LAK on r2SCAN geometries run on amorphous 2:1:1 indium-gallium-zinc oxide, O atom (bonded to 4 In; 2.38 Å from the defect) at an O vacancy holding one H (charge +1; as H on metal; the missing O was bonded to 3 In; nearest metals In at 1.9 Å, In at 2.1 Å, In at 2.3 Å, In at 3.1 Å and Ga at 3.3 Å) (remark: such values missed their lab check; a learned potential made the glass) finished: ¹⁷O QCC (C_Q) = -1.45 MHz
r2SCAN+rVV10 run on SiOCN glass (H atomic fraction 11%, model stoichiometry Si40O40N18C10H14), reaction Si-C + H2S → Si-SH + H-C of one molecule with one Si-C bond, at one 1.88 Å bond picked as typical, with the attacked Si bonded to 2 O, 1 N and 1 C, and the leaving C to 2 H and 2 Si at angles of 106°, 106° and 129° to the bond, in the product (remark: the glass is a bond-switching model) finished: partial charge of the attacked silicon from Bader analysis = 3.04 e, net atomic charge of the leaving C from Bader analysis = -0.72 e, net atomic charge of the molecule's S from Bader analysis = -0.58 e, q_Bader(transferred H) = -0.07 e
harmonic transition-state theory on r2SCAN+rVV10//rev-vdW-DF2 run on elementary step IrCl(CO)3* → IrCl(CO)2* + CO* on IrAl(110) (Al/Ir termination) precovered with 3.9 C2H5 per nm², supercell area of 1.02 nm² (remark: the same calculation in rev-vdW-DF2 missed its lab check on clean surfaces' barriers; any barrier to entering the layer is left out; may be too fast, as any rise to the separated fragments isn't counted) finished: log10(reaction probability per collision from the gas) at 300 °C, site blocking by the layer ignored = 0.0
r2SCAN molecular dynamics run on fluorinated MgO(111), with 13.1 bridging F per nm², recoil ejection of MgF3 from the surface, 19.11 eV outward normal kick, whole MgF3 moiety with shared ligands, anchored by 3 Mg-O and 6 F-Mg bonds, Mg 0.96 Å below the highest atom, 0.91 nm² cell, 0 K, 1 trajectory finished: sum of the sphere-projected local magnetic moments on the MgF3 at 8.02 fs = 0.00 Bohr magnetons, sum of the sphere-projected local magnetic moments on the MgF3 at 16.02 fs = 0.00 Bohr magnetons, sum of the sphere-projected local magnetic moments on the MgF3 at 25.92 fs = 0.00 Bohr magnetons, sum of the sphere-projected local magnetic moments on the MgF3 at 36.05 fs = 0.00 Bohr magnetons, sum of the sphere-projected local magnetic moments on the MgF3 at 47.77 fs = 0.00 Bohr magnetons, sum of the sphere-projected local magnetic moments on the MgF3 at 61.13 fs = 0.00 Bohr magnetons
hybrid DFT (HSE06) run on h-boron nitride (P6_3/mmc), carbon-magnesium pair (C_B–Mg_B), at the measured lattice, charge 0, C1 symmetry, local vibrational mode: the only one, mainly a stretch of N-C (remark: may lie within the host's longitudinal optical band) finished: harmonic wavenumber = 1622 cm⁻¹
LAK on r2SCAN geometries run on amorphous In-Ga-Zn oxide (In:Ga:Zn = 3:1:1), O atom (bonded to 3 In and 1 Ga; 3.00 Å from the defect) at an O vacancy holding one H (charge +1; as H on metal; the missing O was bonded to 3 In; nearest metals In at 2.0 Å, In at 2.1 Å, In at 2.3 Å, Zn at 2.8 Å and Ga at 3.3 Å) (remark: such values missed their lab check; a learned potential made the glass; includes a lasting rearrangement of the glass) finished: ¹⁷O QCC (C_Q) = -3.56 MHz
LAK on r2SCAN geometries run on amorphous 10:1:1 indium-gallium-zinc oxide, O atom (bonded to 3 In; 3.09 Å from the defect) at interstitial H (charge -1; as a hydroxyl; nearest metals In at 2.6 Å, In at 2.6 Å, In at 2.7 Å, In at 2.8 Å and In at 3.1 Å) (remark: such values missed their lab check; a learned potential made the glass; it may ionize in a larger cell; metals trap two of the electrons, and in HSE06 such forms are almost never as stable as charge +1) finished: ¹⁷O QCC (C_Q) = 4.40 MHz
HSE06 on r2SCAN geometries run on amorphous In-Zn-O with In:Zn = 2:1, O atom (bonded to 1 In and 3 Zn; 2.84 Å from the defect) at interstitial H (charge +1; as a hydroxyl; nearest metals Zn at 2.4 Å, In at 2.6 Å, In at 2.7 Å, In at 2.7 Å and Zn at 3.0 Å) (remark: such values missed their lab check; a learned potential made the glass; includes a lasting rearrangement of the glass) finished: ¹⁷O QCC (C_Q) = 4.84 MHz
RPBE run on Ru in the Σ = 5 (310) symmetric tilt boundary of fcc Ir, tilt axis [001], segregant areal density 1.07 nm^-2 (remark: the same calculation in r2SCAN missed its lab check) finished: most negative segregation energy among the sites, from the most stable site in bulk Ir (negative = attractive) = -0.06 eV
DFT (r2SCAN) run on amorphous In-Ga-Zn oxide (In:Ga:Zn = 3:1:2), In atom (bonded to 5 O; 3.76 Å from the defect) at interstitial H (charge +1; as a hydroxyl; nearest metals In at 2.4 Å, In at 2.4 Å, Ga at 2.4 Å, Zn at 2.6 Å and Zn at 3.2 Å) (remark: not checked against measurements; a learned potential made the glass; without the cell's charged background, about 0.2 eV higher per unit of positive charge; with the core hole its sign may differ) finished: In 1s BE shift (initial state only) vs. mean In BE of the defect-free film = 0.22 eV, initial-state contribution to the In 1s binding energy shift, referenced to the same atom with no defect present = 0.05 eV
HISS run on an O vacancy with added 2 F near the interface of SiO2 on the polar faces of Al0.25Ga0.75N, 1.0 Å into the amorphous SiO2 from interface 1, the metal face, (0001), of Al0.25Ga0.75N against SiO2 (remark: one site in one model; shallow levels aren't counted) finished: equilibrium defect charge state across the full band gap of Al0.25Ga0.75N = 0.00 e
DFT (r2SCAN) run on single C atom inserted into amorphous Ru37Ta37N26, in one cell, at the highest saddle of the easiest endless path, with nearby atoms Ru 1.83, Ru 1.88, Ru 2.02, Ru 2.11 Å away (remark: a learned potential made the glass; no mode is imaginary here, as the unstable one also moves the host) finished: lowest of the three C vibrational frequencies with host atoms fixed = 241 cm⁻¹, middle of the three C normal-mode frequencies in a rigid host = 426 cm⁻¹, highest of the three normal-mode frequencies of carbon in a rigid host = 948 cm⁻¹
PBEsol on r2SCAN geometries run on fluorinated α-Al2O3(0001), with 15.3 bridging F per nm², then modified (O replaced by 2 F: 0.7 per nm²), recoil ejection of O from the surface, O knocked outward at 0° to the surface normal, starting 4.54 Å below the highest atom, 3 O-Al bonds to the substrate, 1.37 nm² supercell at 0 K (remark: not checked against measurements) finished: vertical dissociation energy for removing a neutral oxygen atom at fixed geometry = 10.26 eV
r2SCAN with HSE06 band edges run on cuprite (dicopper oxide), carbon substitutional on copper, growth conditions Δμ_C = 0 eV and Δμ_Cu = 0 eV, measured from the elemental solids or gases (remark: not checked against measurements) finished: defect formation energy ΔH_D,q (q = -1, E_F = E_V) = 3.94 eV, formation energy with the Fermi level at midgap = 2.92 eV
DFT (r2SCAN) run on amorphous In-Ga-O with In:Ga = 1:2, O atom (bonded to 1 In and 2 Ga; 2.98 Å from the defect) at an O vacancy holding two H (charge 0; as two H on metals; the missing O was bonded to 2 In and 1 Ga; nearest metals Ga at 1.9 Å, Ga at 2.7 Å, In at 2.9 Å, Ga at 3.2 Å and In at 3.3 Å) (remark: such values missed their lab check; a learned potential made the glass) finished: ¹⁷O QCC (C_Q) = 4.09 MHz, quadrupolar asymmetry = 0.41
rev-vdW-DF2 run on Hf(cyclo[CCHCHCHCH])CpCl adsorbed on Hf/N-terminated HfN(100) finished: shortest adsorbate-to-substrate Hf–N bond distance = 2.24 angstrom, minimum Hf-Hf bond length between adsorbate and surface = 3.04 angstrom, shortest adsorbate-to-substrate C–Hf bond distance = 2.34 angstrom, shortest adsorbate-to-substrate Cl–Hf bond distance = 2.62 angstrom, d_max(Hf-C) within the adsorbate = 2.52 angstrom, longest C–C bond in the adsorbed species = 1.46 angstrom
ωB97X-D3(BJ) run on the transition state of the gas-phase ligand exchange WO2Cl2 + SiF4 → WO2ClF + SiClF3, singlet path finished: r_Si–Cl (forming bond) = 2.31 angstrom, Mayer bond order of the forming Si-Cl bond = 0.67
optB88-vdW//rev-vdW-DF2 run on dissociation of adsorbed Si3H8 into adsorbed SiH3SiHSiH3 and H on O-covered, Si-terminated tetragonal WSi2(112) (12.9 O nm⁻²), supercell area of 1.24 nm² (remark: not checked against measurements; the surface itself rearranges; it may split as it lands; may include a further rebuilding of the surface) finished: energy of reaction with all species adsorbed separately = -0.20 eV
ωB97M-V//r2SCAN+rVV10 run on SiH3(NMe2) adsorbed on bare Si(111), with adatoms and rest atoms (2×2), intact molecule, surface coverage 0.65 nm^-2 (remark: the same calculation in r2SCAN+rVV10 missed its lab check; at best metastable, as a reacted form is lower in r2SCAN+rVV10) finished: adsorption energy (negative if bound) = -1.50 eV
DFT (r2SCAN) run on interstitial H near the interface of SiO2 on Si0.75Ge0.25(001) strained to Si, 1.0 Å into the amorphous SiO2 from interface 2, bonded to 1 O at charge +1, bonded to 1 Si at charge -1, Fermi level at the VBM of Si0.75Ge0.25, against H2 molecules (remark: one site in one model; not checked against measurements) finished: defect formation energy in charge state +1 = 0.92 eV, defect formation energy in charge state -1 = 1.69 eV
DFT (r2SCAN) run on Bi diffusion in bulk fcc Rh (remark: this method missed its lab check) finished: ΔE_sub of Bi relative to the most stable Bi state there = 0.00 eV, energy of the Bi_Rh–v_Rh pair above the most favourable Bi configuration there = 1.20 eV
transition-state theory on rev-vdW-DF2//r2SCAN+rVV10 run on anatase TiO2(101), bare, reaction SiCl4 → SiCl3* + Cl* (dissociative adsorption), cell area 1.16 nm² (remark: r2SCAN+rVV10 missed its lab check on barriers; a barrierless path may exist) finished: log10 k for the surface reaction of the adsorbed reactant (k in s⁻¹, 300 °C) = 9.9, log10 k for the surface reaction of the adsorbed reactant (k in s⁻¹, 400 °C) = 10.2
hybrid DFT (HSE06) run on ordered Mg0.5Zn0.5Se (P-4m2), silicon interstitial, ordered compound, μ_i set to the pure elements (remark: a lower state may be missing; not checked against measurements) finished: formation energy with the Fermi level at midgap = 3.51 eV, defect charge state q (E_F at midgap) = 2 e, defect formation energy ΔH_D,q (q = +2, E_F = E_V) = 0.57 eV, defect formation energy ΔH_D,q (q = +1, E_F = E_V) = 2.16 eV, defect formation energy ΔH_D,q (q = 0, E_F = E_V) = 3.76 eV, defect formation energy ΔH_D,q (q = -2, E_F = E_V) = 9.55 eV
LAK on r2SCAN geometries run on amorphous Ga2O3, O atom (bonded to 3 Ga; 2.72 Å from the defect) at an O vacancy holding two H (charge +2; as one H on metal and a hydroxyl; the missing O was bonded to 3 Ga; nearest metals Ga at 1.8 Å, Ga at 1.9 Å, Ga at 2.3 Å, Ga at 3.0 Å and Ga at 3.7 Å) (remark: such values missed their lab check; a learned potential made the glass) finished: ¹⁷O QCC (C_Q) = 4.44 MHz
harmonic transition-state theory on r2SCAN+rVV10//rev-vdW-DF2 run on dissociation of adsorbed TiF4 into adsorbed TiF3 and F on the Si/Ti-terminated Ti5Si3(0001) surface (remark: the same calculation in rev-vdW-DF2 missed its lab check on barriers; the saddle has no imaginary mode on a rigid slab; run without spin, with rev-vdW-DF2's change with spin added; the program warned about an electronic state) finished: log₁₀ of the surface reaction probability per collision from the gas phase at 300 °C = 0.0
DFT (r2SCAN) run on diffusion of the pair of substitutional S and a vacancy on Si sites along the (114)[1-10] symmetric tilt grain boundary in C11b MoSi2 (remark: not checked against measurements) finished: activation energy for migration along [1-10] = 2.17 eV, activation energy for migration along [22-1] = 3.49 eV, lowest-direction migration energy relative to bulk = 1.02 eV, migration barrier in the easiest direction minus the bulk's, plus the segregation energy = -1.53 eV
HSE06-D3(BJ)//r2SCAN+rVV10 run on H-terminated Si0.5Ge0.5(100)-(2×1) with one H per dimer atom, etch step (*Ge)SiH3 + *Ge-H → *Ge + *Ge + SiH4(g) (SiH4 leaving, with a neighbour's H; once the site has reacted with 2 H2), Si site with initial Si-H bond lengths of 1.48, 1.48 and 1.49 Å and Si-Ge of 2.39 Å, cleavage of the 2.39 Å bond, 1.22 nm² surface cell (remark: r2SCAN+rVV10 missed its lab check on barriers; may include the relief of strain in an etched pit; one random arrangement of the alloy) finished: reverse activation barrier with respect to the adsorbed final state = 0.64 eV
DFT (r2SCAN) run on amorphous W36Si14N50 with one added Pt atom, geometry-optimized from the largest cavities, site average (remark: a learned potential made the glass) finished: atoms-in-molecules (AIM) charge on Pt in its relaxed site = -0.51 e, volume enclosed by the zero-flux surfaces around Pt at its equilibrium site = 20.3 Å^3, local magnetic moment of Pt in the relaxed position = 0 Bohr magnetons, d_min(Pt–X) at rest, X = any neighbouring atom = 2.14 angstrom
r2SCAN ΔSCF on HSE06 geometries run on amorphous Al2O3 on amorphous InGaZnO4, added F atom (bonded to 1 Al at 1.81 Å and 1 Ga at 1.91 Å with an angle of 120°; 0.9 Å into the amorphous Al2O3 from the interface) at an O vacancy with added F (charge +1; 0.9 Å into the amorphous Al2O3 from the interface) in a stack (remark: atoms' shifts narrowly missed their lab check; one small model of the interface; includes a wider rearrangement of the stack; atoms move off their sites) finished: core-level F 1s binding energy (on a scale that puts the mean O 1s line of the amorphous Al2O3 at 531 eV, calibrated to one measured line of each element) = 686.62 eV
rev-vdW-DF2//r2SCAN+rVV10 run on MoO2Cl2 adsorbed on AlN(10-10), with one OH on each top Al and one H on each top N, coverage 1.08 per nm², intact (remark: not checked against measurements; the surface is metastable, as it has a lower form) finished: adsorption energy (negative if bound) = -1.28 eV
hybrid DFT (HSE06) run on magnesium aluminum oxide spinel (Fd-3m), silver interstitial (remark: a lower state may be missing; less sure for a partly filled d or f shell; the host's gap may be too narrow; this method missed its lab check) finished: trap level E_t − E_v (+3/+2) = 0.78 eV, trap depth E_c − E_t (+3/+2) = 6.40 eV, trap level E_t − E_v (+2/+1) = 1.42 eV, trap depth E_c − E_t (+2/+1) = 5.76 eV, trap level E_t − E_v (+1/−1) = 6.44 eV, trap depth E_c − E_t (+1/−1) = 0.74 eV
DFT (r2SCAN) run on Zn on Si's site near the interface of amorphous SiO2 on amorphous InGaZnO4, 0.8 Å into the amorphous SiO2 from interface 2, at a site bonded to 4 O (remark: one site in one model; a metastable level in HSE06; includes a wider rearrangement of the stack; not converged with the cell's size; the same calculation in HSE06 missed its lab check) finished: ε(-1/-2) − E_VBM, a-InGaZnO4 = 0.95 eV